Calculated properties

compound & symmetry & system & theory & remark & result \\
\hline
Hf$_2$CuAl$_3$ & No. 8 & (010) surface, 6.4 Å slab & PBE & doubtful: it includes the strain energy of another functional's geometry & surface energy 1.71 J/m2 \\
MgSnCTe & No. 160 & - & PET-OMat-S (machine-learned potential) & - & elastic constant C44 14.73 GPa \\